compound, space group, case, functional, remark, result, experimental value
NaKRbSb, P63mc, -, SevenNet-l3i5 (machine-learned potential), -, lowest optical phonon at the zone centre (negative if imaginary) 34.16 cm⁻¹, -
Sn3Pb2HgTe5Se, Cm, -, PET-MAD-S 1.6 (machine-learned potential), -, lowest optical phonon at the zone centre (negative if imaginary) 21.02 cm⁻¹, -
VMnWReTa4, Pmm2, -, PET-OMat-S (machine-learned potential), -, lowest optical phonon at the zone centre (negative if imaginary) 58.29 cm⁻¹, -
Co4WTi5, P4/mmm, -, EAM (force field), -, lowest optical phonon at the zone centre (negative if imaginary) 67.88 cm⁻¹, -
In3LiAs2S2, P-4m2, -, PET-MAD-S 1.6 (machine-learned potential), -, lowest optical phonon at the zone centre (negative if imaginary) 49.17 cm⁻¹, -
Zn2Cd3Se3Te2, R3m, -, MACE-MPA-0 (machine-learned potential), -, lowest optical phonon at the zone centre (negative if imaginary) -57.67 cm⁻¹, -
MgNi6Ga, P4/mmm, -, MACE-MPA-0 (machine-learned potential), -, lowest optical phonon at the zone centre (negative if imaginary) 125.7 cm⁻¹, -
Pt2YB2, Fddd, -, PBEsol, -, lowest optical phonon at the zone centre (negative if imaginary) 31.67 cm⁻¹, -
AlFe2Ti, P4/mmm, "(100)-plane biaxial strain: -2.25%, cell clamped out of plane", r2SCAN, -, lowest optical phonon at the zone centre (negative if imaginary) 213.8 cm⁻¹, -
CuAlCaS3, Cmcm, -, MACE-MPA-0 (machine-learned potential), -, lowest optical phonon at the zone centre (negative if imaginary) -82.73 cm⁻¹, -
Ag3Ni4W, I4/mmm, -, PBEsol, -, lowest optical phonon at the zone centre (negative if imaginary) 96.68 cm⁻¹, -
Pt2NiAl4, R-3m, -, PET-OMat-S (machine-learned potential), -, lowest optical phonon at the zone centre (negative if imaginary) 76.83 cm⁻¹, -
Ba2ScAgO4, P4/mmm, -, PBEsol, -, lowest optical phonon at the zone centre (negative if imaginary) 76.48 cm⁻¹; mean electronic relative permittivity 4.915; long-wavelength refractive index (mean over directions) 2.217; birefringence (extraordinary less ordinary index) 0.091, -
silicon(IV) oxide, I41/amd, -, PBEsol, -, lowest optical phonon at the zone centre (negative if imaginary) 339.5 cm⁻¹; mean electronic relative permittivity 3.256; long-wavelength refractive index (mean over directions) 1.804; birefringence (extraordinary less ordinary index) 0.018, "SiO2 (amorphous): electronic permittivity 2.15 (high-frequency dielectric constant); SiO2 (amorphous, fused quartz): refractive index 1.47 (approximate); SiO2 (phase not stated): size of the birefringence 0.009"
InGeP, R3m, -, PET-OMat-S (machine-learned potential), -, lowest optical phonon at the zone centre (negative if imaginary) 33.31 cm⁻¹, -
Ni6CrY, P4/mmm, -, PET-OMat-S (machine-learned potential), -, lowest optical phonon at the zone centre (negative if imaginary) 99.26 cm⁻¹, -
SbAlF6, R-3, -, PET-OMat-S (machine-learned potential), -, lowest optical phonon at the zone centre (negative if imaginary) 82.84 cm⁻¹, -
AlIn4As4Sb, Imm2, -, r2SCAN, -, lowest optical phonon at the zone centre (negative if imaginary) 37.41 cm⁻¹, -
Cd2Ba3P4, C2/m, -, PET-OMat-S (machine-learned potential), -, lowest optical phonon at the zone centre (negative if imaginary) 31.07 cm⁻¹, -
WAu2S4, I-42m, -, LDA, -, lowest optical phonon at the zone centre (negative if imaginary) 43.50 cm⁻¹, -
Pd4Pt3Fe8Mn, P4mm, -, r2SCAN, -, lowest optical phonon at the zone centre (negative if imaginary) 31.05 cm⁻¹, -
NiPd3Fe2, C2/m, -, MACE-MPA-0 (machine-learned potential), -, lowest optical phonon at the zone centre (negative if imaginary) 99.10 cm⁻¹, -
NiTiSi2, Pmmm, using the TiPtSi2 cell parameters, PET-OMat-S (machine-learned potential), doubtful: it relaxed to a cell whose proportions differ from the given one's by over 8%, lowest optical phonon at the zone centre (negative if imaginary) -83.33 cm⁻¹, -
Zr6GeSb, Pm-3, -, MACE-MPA-0 (machine-learned potential), -, lowest optical phonon at the zone centre (negative if imaginary) 97.79 cm⁻¹, -